* h-BN, B-site Si next to B-site Be (Si_B–Be_B), at the measured lattice, charge +1, spin 1/2, about C1 symmetry, nucleus: N with 3 B at 1.44 to 1.48 Å, 2.51 Å from the atom with the most spin: r2SCAN on HSE06 geometries (remark: in a test radical the isotropic part was over 25% off the all-electron value) isotropic part of the nitrogen-14 hyperfine tensor 2.33 MHz, axial part b of the ¹⁴N hyperfine interaction (A∥ = a_iso + 2b) 2.24 MHz
* wurtzite AlN (P63mc), B on Al's site next to interstitial N, charge +1, spin 1, about Cs symmetry, nucleus: N with 4 Al at 1.84 to 1.87 Å, 2.64 Å from the atom with the most spin: DD-PBE0 on HSE06 geometries (remark: the ground state is unsure) isotropic part of the nitrogen-14 hyperfine tensor 3.13 MHz, axial part b of the ¹⁴N hyperfine interaction (A∥ = a_iso + 2b) 1.16 MHz, ¹⁴N NQCC -0.40 MHz, N↑ − N↓ in the atom's Voronoi cell 0.042 electrons